Computed values

Crystal & Space group & Theory & Static dielectric constant \\
\hline
half-Heusler TiPdGe & - & PBEsol & 26.2 \\
trigonal Lu2S2Te & P-3m1, #164 & PBEsol & 18.4 \\